When the gas-phase transition state en route from RuO4 and HCHO to the addition product RuO2(HCOO)(OH) (singlet-state reaction) is calculated with ωB97X-D3(BJ) (remark: spin-contaminated), the r(H–C) for the bond being broken is 1.24 Å, the Mayer bond order of the scissile hydrogen–carbon bond is 0.64, the length of the forming H–O bond is 1.37 Å, the MBO of the forming H–O bond is 0.32, the length of the forming C–O bond is 2.41 Å and the MBO of the forming C–O bond is 0.12.
We ran ωB97X-D3(BJ) on the transition state of the gas-phase silylation Ru(EtCp)2 + SiH4 → Ru(EtCp)(SiH3) + EtCpH (singlet path, step 2 of 2; EtCpH: 1-ethylcyclopentadiene) and found that its r_H–C (bond formed during the reaction) is 1.60 Å and its hydrogen-carbon bond order from Mayer analysis for the bond that the reaction forms is 0.37.
We ran ωB97X-D3(BJ) on the transition state of the gas-phase reaction Hf(CH3O)(MeCp)2(CH3) + Si(NH2)4 → Hf(NHSi(NH2)3)(CH3O)(MeCp)2 + CH4 (singlet path; second reactant: a molecular model of an amino group; surface modeled: silicon nitride) and found that its length of the forming H–C bond is 1.44 Å and its MBO of the forming H–C bond is 0.45.
We ran ωB97X-D3(BJ) on the transition state of the gas-phase silylation Ru(C2H5)Cp(CO)2 + SiH4 → Ru(C2H5)(SiH3)(CO)2 + CpH (singlet path) and found that its length of the forming H–C bond is 1.56 Å and its MBO of the forming H–C bond is 0.34.
When the transition state of the gas-phase reaction Hf(N(CH3)2)3Cp + Si(NH2)4 → Hf(NHSi(NH2)3)(N(CH3)2)3 + CpH (singlet path; second reactant: a molecular model of an amino group; surface modeled: silicon nitride) is calculated with ωB97X-D3(BJ) (remark: another of the model's groups binds in the highest saddle, which may lie too low), the length of the forming H–C bond is 1.36 Å and the MBO of the forming H–C bond is 0.55.
When the reactant complex of the gas-phase silylation Al(CH3)2Cl + SiH2Cl2 → Al(SiHCl2)(CH3)Cl + CH4 (singlet) is calculated with ωB97X-D3(BJ), the r_H–C (bond formed during the reaction) is 3.46 Å and the hydrogen-carbon bond order from Mayer analysis for the bond that the reaction forms is 0.00.
We ran ωB97X-D3(BJ) on the transition state of the gas-phase protolysis CoCp(CO)2 + HI → CoI(CO)2 + CpH (on the triplet surface) and found that its length of the forming H–C bond is 1.77 Å and its MBO of the forming H–C bond is 0.18.
When the gas-phase reaction HF + Si(CH3)(OSiH3)3 → CH4 + SiF(OSiH3)3 (second reactant: a molecular model of a methyl; surface modeled: a low-k organosilicate) is calculated with ωB97X-D3(BJ), the H-C distance (new bond, first product) is 1.10 Å, the BO_Mayer(H–C) of the new bond in product 1 is 1.00, the length of the new silicon–fluorine bond in the second reaction product is 1.58 Å, the Mayer bond order of the new Si-F bond in the second product is 1.22 and the q_Hirshfeld(Si) at the reaction site in the second product is 0.63 e.
When the transition state of the gas-phase protolysis Ir(EtCp)(chd) + CH3OH → Ir(CH3O)(chd) + EtCpH (singlet path; EtCpH: 1-ethylcyclopentadiene, chd: 1,3-cyclohexadiene) is calculated with ωB97X-D3(BJ), the length of the forming H–C bond is 1.40 Å and the MBO of the forming H–C bond is 0.49.
We ran ωB97X-D3(BJ) on the reactant complex of the gas-phase reaction Hf(CH3)2Cp2 + HOSiH2OSiH2OH → Hf(OSiH2OSiH2OH)(CH3)Cp2 + CH4 (singlet; second reactant: a molecular model of a pair of neighbouring silanols; surface modeled: silica) and found that its r_H–C (bond formed during the reaction) is 2.08 Å and its hydrogen-carbon bond order from Mayer analysis for the bond that the reaction forms is 0.11.
When the transition state of the gas-phase reaction Ru(C2H5)Cp(CO)2 + HOSiH2OSiH2OH → Ru(OSiH2OSiH2OH)Cp(CO)2 + C2H6 (singlet path, step 1 of 2; second reactant: a molecular model of a pair of neighbouring silanols; surface modeled: silica) is calculated with ωB97X-D3(BJ), the r_H–C (bond formed during the reaction) is 1.29 Å and the hydrogen-carbon bond order from Mayer analysis for the bond that the reaction forms is 0.49.
When the product complex of the gas-phase silylation Ru(EtCp)(dmpd) + SiH4 → Ru(SiH3)(dmpd) + EtCpH (singlet; EtCpH: 1-ethylcyclopentadiene, dmpd: 2,4-dimethylpentadienyl) is calculated with ωB97X-D3(BJ), the r_H–C (bond formed during the reaction) is 1.10 Å and the hydrogen-carbon bond order from Mayer analysis for the bond that the reaction forms is 0.94.
We ran ωB97X-D3(BJ) on the reactant complex of the gas-phase reaction Al(CH3)3 + HOSiH2OSiH2OH → Al(OSiH2OSiH2OH)(CH3)2 + CH4 (singlet; second reactant: a molecular model of a pair of neighbouring silanols; surface modeled: silica) and found that its r_H–C (bond formed during the reaction) is 3.03 Å and its hydrogen-carbon bond order from Mayer analysis for the bond that the reaction forms is 0.00.
We ran ωB97X-D3(BJ) on the transition state of the gas-phase protolysis MoCp(CO)2(NO) + HCl → MoCl(CO)2(NO) + CpH (singlet-state reaction) and found that its length of the forming H–C bond is 1.33 Å and its MBO of the forming H–C bond is 0.46.
We ran ωB97X-D3(BJ) on the gas-phase reaction CH3C(O)OH + Si(CH3)(OSiH3)3 → CH4 + Si(OSiH3)3(OC(O)(CH3)) (second reactant: a molecular model of a methyl; surface modeled: a low-k organosilicate) and found that its H-C distance (new bond, first product) is 1.10 Å, its BO_Mayer(H–C) of the new bond in product 1 is 1.00, its length of the new silicon–oxygen bond in the second reaction product is 1.68 Å, its Mayer bond order of the new Si-O bond in the second product is 1.11 and its q_Hirshfeld(Si) at the reaction site in the second product is 0.62 e.
We ran ωB97X-D3(BJ) on the product complex of the gas-phase protolysis Rh(CH2CHCH2)3 + HCl → Rh(CH2CHCH2)2Cl + CH3CHCH2 (singlet) and found that its r_H–C (bond formed during the reaction) is 1.10 Å and its hydrogen-carbon bond order from Mayer analysis for the bond that the reaction forms is 0.96.
When the transition state of the gas-phase protolysis MoCp(CO)2(NO) + HI → MoI(CO)2(NO) + CpH (singlet path) is calculated with ωB97X-D3(BJ), the length of the forming H–C bond is 1.33 Å and the MBO of the forming H–C bond is 0.44.
When the transition state of the gas-phase protolysis Pt(MeCp)(CH3)3 + HI → Pt(MeCp)(CH3)2I + CH4 (step 2 of the 2-step path with 2S+1 = 1) is calculated with ωB97X-D3(BJ), the r_H–C (bond formed during the reaction) is 1.13 Å and the hydrogen-carbon bond order from Mayer analysis for the bond that the reaction forms is 0.78.
When the transition state of the gas-phase reaction Mo(MeCp)(CO)2(NO) + Si(OH)(NH2)3 → Mo(OSi(NH2)3)(CO)2(NO) + MeCpH (singlet path; second reactant: a molecular model of a silanol on nitride; surface modeled: silicon nitride; MeCpH: 1-methylcyclopentadiene) is calculated with ωB97X-D3(BJ) (remark: another of the model's groups binds in the highest saddle, which may lie too low), the length of the forming H–C bond is 1.42 Å and the MBO of the forming H–C bond is 0.47.
When the gas-phase reaction Ru(EtCp)(dmpd) + C6H5OH → Ru(OC6H5)(EtCp) + Hdmpd (second reactant: a molecular model of a phenolic hydroxyl; surface modeled: an oxidised carbon mask, or a resist; Hdmpd: 2,4-dimethyl-1,3-pentadiene, dmpd: 2,4-dimethylpentadienyl) is calculated with ωB97X-D3(BJ), the length of the new hydrogen–carbon bond in the second reaction product is 1.10 Å and the Mayer bond order of the new H-C bond in the second product is 0.96.
We ran ωB97X-D3(BJ) on the product complex of the gas-phase protolysis Rh(C2H4)2Cp + N2H4 → Rh(NH2NH)(C2H4)2 + CpH (multiplicity = 1) and found that its r_H–C (bond formed during the reaction) is 1.10 Å and its hydrogen-carbon bond order from Mayer analysis for the bond that the reaction forms is 0.92.
We ran ωB97X-D3(BJ) on the transition state of the gas-phase reaction Al(CH3CH(CH3)O)(CH3)2 + Si(OH)(OSiH3)3 → Al(OSi(OSiH3)3)(CH3CH(CH3)O)(CH3) + CH4 (singlet path; second reactant: a molecular model of a lone silanol; surface modeled: silica) and found that its length of the forming H–C bond is 1.52 Å and its MBO of the forming H–C bond is 0.37.
We ran ωB97X-D3(BJ) on the gas-phase reaction Al(CH3)3 + B(OH)(OSiH3)2 → Al(OB(OSiH3)2)(CH3)2 + CH4 (second reactant: a molecular model of boron's hydroxyl; surface modeled: silica) and found that its length of the new hydrogen–carbon bond in the second reaction product is 1.10 Å and its Mayer bond order of the new H-C bond in the second product is 1.00.
When the reactant complex of the gas-phase protolysis Rh(CH2CHCHCH2)Cp + HCOOH → Rh(CH2CHCHCH2)(HCOO) + CpH (multiplicity = 1) is calculated with ωB97X-D3(BJ), the r_H–C (bond formed during the reaction) is 2.65 Å and the hydrogen-carbon bond order from Mayer analysis for the bond that the reaction forms is 0.03.
When the transition state of the gas-phase protolysis MoH2Cp2 + N2H4 → MoH2(NH2NH)Cp + CpH (singlet-state reaction) is calculated with ωB97X-D3(BJ), the length of the forming H–C bond is 1.35 Å and the MBO of the forming H–C bond is 0.54.
We ran ωB97X-D3(BJ) on the gas-phase complex formed between MoO2F2 and HCHO prior to the addition step that gives Mo(HCOO)(OH)F2 (multiplicity = 1) and found that its scissile H–C bond distance is 1.11 Å, its MBO of the H–C bond that breaks in the reaction is 0.93, its r_H–O (bond formed during the reaction) is 2.32 Å, its hydrogen-oxygen bond order from Mayer analysis for the bond that the reaction forms is 0.00, its r_C–O (bond formed during the reaction) is 3.51 Å and its carbon-oxygen bond order from Mayer analysis for the bond that the reaction forms is 0.00.
We ran ωB97X-D3(BJ) on the transition state of the gas-phase reaction Ru(C2H5)Cp(CO)2 + Si(OH)(NH2)3 → Ru(OSi(NH2)3)Cp(CO)2 + C2H6 (singlet path; second reactant: a molecular model of a silanol on nitride; surface modeled: silicon nitride) and found that its length of the forming H–C bond is 1.31 Å and its MBO of the forming H–C bond is 0.51.
We ran ωB97X-D3(BJ) on the gas-phase reaction Al(CH3)3 + Si(NH2)4 → Al(NHSi(NH2)3)(CH3)2 + CH4 (second reactant: a molecular model of an amino group; surface modeled: silicon nitride) and found that its length of the new hydrogen–carbon bond in the second reaction product is 1.10 Å and its Mayer bond order of the new H-C bond in the second product is 1.00.
We ran ωB97X-D3(BJ) on the product complex of the gas-phase silylation Cu(P(CH3)3)Cp + SiH4 → Cu(P(CH3)3)(SiH3) + CpH (multiplicity = 1) and found that its r_H–C (bond formed during the reaction) is 1.10 Å and its hydrogen-carbon bond order from Mayer analysis for the bond that the reaction forms is 0.93.
When the transition state of the gas-phase protolysis Al(C2H5)3 + N2H4 → Al(NH2NH)(C2H5)2 + C2H6 (singlet path) is calculated with ωB97X-D3(BJ), the length of the forming H–C bond is 1.44 Å and the MBO of the forming H–C bond is 0.39.
When the product complex of the gas-phase protolysis RhCp(CO)2 + HI → RhI(CO)2 + CpH (multiplicity = 1) is calculated with ωB97X-D3(BJ), the r_H–C (bond formed during the reaction) is 1.10 Å and the hydrogen-carbon bond order from Mayer analysis for the bond that the reaction forms is 0.92.
We ran ωB97X-D3(BJ) on an intermediate in the gas-phase addition of HCHO to MoO2Br2 to form Mo(HCOO)(OH)Br2 (singlet, whose only reacting bonds are the old H-C and the new C-O) and found that its scissile H–C bond distance is 1.10 Å, its MBO of the H–C bond that breaks in the reaction is 0.93, its r_H–O (bond formed during the reaction) is 3.87 Å, its hydrogen-oxygen bond order from Mayer analysis for the bond that the reaction forms is 0.00, its r_C–O (bond formed during the reaction) is 1.42 Å and its carbon-oxygen bond order from Mayer analysis for the bond that the reaction forms is 0.85.